First-principles data

Ni-Sn compound NiSn, (11-20)-oriented film, ~14 Å thick
functional: r²SCAN
E_vac − E_F: 4.58 eV

americium iodide AmI2 (#14), (001) surface, 15.2 Å thick layer
functional: GGA-PBEsol
net magnetization: 2.33 μ_B/atom

Mg-Ni-Ag compound Mg2NiAg (#123)
functional: r²SCAN
E_f: -0.13 eV per atom

hafnium titanium nitride HfTiN (#156), C substituting for N (C_N), 1 out of 9
functional: r²SCAN
unit-cell edge length a: 3.130 Å
lattice parameter c: 4.979 Å
average distance from the impurity site to the 6 nearest atoms: 2.196 Å
change in average atomic volume: 0.625 %